Simulation summary

Formula, Case, Functional, Remark, Result
amorphous In2O3, "In atom (bonded to 5 O; 3.21 Å from the defect) at interstitial H (charge -1; as a hydroxyl; nearest metals In at 2.6 Å, In at 2.7 Å, In at 3.0 Å, In at 3.2 Å and In at 3.2 Å)", HSE06 on r2SCAN geometries, "such values missed their lab check, which had only other elements; a learned potential made the glass; it may ionize in a larger cell; metals trap two of the electrons, and in HSE06 such forms are almost never as stable as charge +1; includes a lasting rearrangement of the glass", ¹¹⁵In nuclear quadrupole coupling constant (C_Q) 210 MHz
tetragonal (P42/nmc) ZrO2 with uncompensated O vacancies on 3.12% of the O sites, "coherent with the polar phase's (111) plane at 0% biaxial strain, in its own energetically preferred orientation, Zr32O62 simulation cell", r2SCAN+rVV10, -, "average volume per cation 33.52 Å3; in-plane film stress, averaged over the two in-plane directions (tensile > 0) 0.4 GPa"
O-deficient site (V_O) with added N close to the a-HfO2/a-InGaZn4O7 interface, at a depth of 1.8 Å in amorphous InGaZn4O7 from interface 1, hybrid DFT (HSE06), one site in one model, "net spin magnetic moment in charge state +2 1 Bohr magnetons; N–O bond length, the shortest bond of the N atom, in charge state +2 1.336 angstrom; IAO partial charge on N (charge state +2) -0.32 e; peak single-atom spin from Hirshfeld population analysis, on N, in the +2 charge state 0.62 Bohr magnetons"
INT2 for Si–O bond cleavage in SiF3-OSi(OH)3 (SiO2 cluster model) by aqueous OH⁻, "3 further explicit waters, etchant at 1 mol/L, associative path; at this point: adduct", B3LYP-D4/C-PCM, -, interatomic distance r(Si-O) for the bond to the departing group 1.728 angstrom
a-In-Ga-O (cation ratio In:Ga = 2:1), "O atom (bonded to 2 In and 1 Ga; to 1 In and 2 Ga without the defect; 3.68 Å from the defect) at an O vacancy (charge +2; the missing O was bonded to 1 In and 2 Ga; nearest metals Ga at 2.3 Å, Ga at 2.4 Å, In at 2.4 Å, Ga at 3.1 Å and Ga at 3.1 Å)", DFT (r2SCAN), "not checked against measurements; a learned potential made the glass; the structure isn't a minimum in HSE06; includes a lasting rearrangement of the glass; without the cell's charged background, about 0.2 eV higher per unit of positive charge; with the core hole its sign may differ", initial-state chemical shift of the O 1s binding energy from its mean in the defect-free film 0.26 eV; initial-state ΔBE(O 1s) vs. the same atom without the defect -0.37 eV
N-terminated rock-salt TaN(111) / hcp Ru(0001) junction, "stack order bottom → top, 3:4 coincidence-lattice match, strained by at most 0.2%, twist angle 30° between consecutive crystals' close-packed rows", DFT (r2SCAN), this method missed its lab check; an idealized interface, Ru-on-TaN work of adhesion 1.76 J m-2
the third transition state in the aqueous cleavage of the Si-O bond of Si(OH)2-O in the ring Si(OH)2O(SiH2O)4 (a cluster model of SiO2) by water (helped by H3PO4), "3 further explicit waters, etchant at 1 mol/L, associative path; at this point: Si-O breaks and H transfer", ωB97M-V/SMD//B3LYP-D4, -, Si–O(leaving group) Wiberg bond index 0.35; q_IAO(central Si) 1.89 e; IAO charge on the leaving O -0.85 e
"CCCCC* dissociation to CCCC* + C* on MnP-type RhSi(011) (Si termination, b < a < c setting)", -, RPBE//rev-vdW-DF2, -, activation energy (Ea) relative to the adsorbed reactant state 1.79 eV